DFT results

| compound | space group | system | theory | formation energy [eV] |
|---|---|---|---|---|
| chalcopyrite ZnGeAs2 | I-42d | neutral O interstitial, 32-atom cell, from the pure elements | GGA-PBE | -1.11 |